Pd2AuBi [P4/mmm] / DFT-r2SCAN / formation energy: -0.16 eV/atom
hexagonal Eu7Au3 [P63mc, #186] / DFT-r2SCAN / formation energy: -0.57 eV/atom
tetragonal Ca5Cu2Au [I4/mcm, #140] / DFT-r2SCAN / formation energy: -0.30 eV/atom
orthorhombic Li5MnH8 [Cmmm, #65] / DFT-r2SCAN / formation energy: -0.32 eV/atom
tetragonal Fe6Ge2C [P4/mmm, #123] / DFT-r2SCAN / formation energy: 0.09 eV/atom
monoclinic Na2MnUSe4 [P2/m, #10] / DFT-r2SCAN / formation energy: -1.39 eV/atom
Rb3DyY2Se6 [C2/m] / r2SCAN+rVV10 / formation energy: -2.04 eV/atom
tetragonal BaPd4Ge4 [I4/m, #87] / DFT-r2SCAN / formation energy: -0.50 eV/atom
tetragonal Ta8Tc [I4/mmm, #139] / DFT-r2SCAN / formation energy: -0.13 eV/atom
tetragonal Zr2Au [I4/mmm, #139] / DFT-r2SCAN / formation energy: -0.45 eV/atom
tetragonal Sr2Pt4SbAs3 [P-4m2, #115] / DFT-r2SCAN / formation energy: -0.80 eV/atom
orthorhombic MgSb [Pnma, #62] / r2SCAN+rVV10 / formation energy: -0.31 eV/atom
monoclinic LiAc2RhO6 [C2/m, #12] / DFT-r2SCAN / formation energy: -2.55 eV/atom
hexagonal Sc3Zr3IrTe2 [P-62m, #189] / DFT-r2SCAN / formation energy: -0.85 eV/atom
HfZr2Cu3Al3 [Amm2] / DFT-r2SCAN / formation energy: -0.47 eV/atom
rhombohedral Mg16HfAl12 [R3m, #160] / DFT-r2SCAN / formation energy: -0.04 eV/atom
orthorhombic Pt2B [Pnnm, #58] / DFT-r2SCAN / formation energy: -0.28 eV/atom
CsNbS4 [C2/c] / r2SCAN+rVV10 / formation energy: -1.06 eV/atom
monoclinic K3PuO4(OH)2·2H2O [P21/c, #14] / r2SCAN+U / formation energy: -1.69 eV/atom
K3InF7 [Cm] / DFT-r2SCAN / formation energy: -2.69 eV/atom
Ca2YMg6 [P6/mmm] / DFT-r2SCAN / formation energy: -0.04 eV/atom
orthorhombic Zr3PN6 [Cmc21, #36] / DFT-r2SCAN / formation energy: -1.37 eV/atom
C4H12N2O8P2Zn2 [P-1] / r2SCAN+rVV10 / formation energy: -1.03 eV/atom
tetragonal Cu15Ti2V3S20 [P-42m, #111] / DFT-r2SCAN / formation energy: -0.73 eV/atom
monoclinic Ba2Ir2Sn2B [C2/m, #12] / DFT-r2SCAN / formation energy: -0.64 eV/atom
orthorhombic K2Mg3GeAs4 [C222, #21] / r2SCAN+rVV10 / formation energy: -0.64 eV/atom
KTlGeS3 [C2/m] / r2SCAN+rVV10 / formation energy: -0.81 eV/atom
tetragonal Rb2HfI4Br2 [I4/mmm, #139] / r2SCAN+rVV10 / formation energy: -1.54 eV/atom
cubic Sr21In8Pb7 [Fm-3m, #225] / DFT-r2SCAN / formation energy: -0.65 eV/atom
Sn4SeS3 [Pmn21] / r2SCAN+rVV10 / formation energy: -0.45 eV/atom
tetragonal K4CuNp3O12 [I4/mmm, #139] / DFT-r2SCAN / formation energy: -2.57 eV/atom
Y2CoIr4P3 [P-4m2] / DFT-r2SCAN / formation energy: -0.98 eV/atom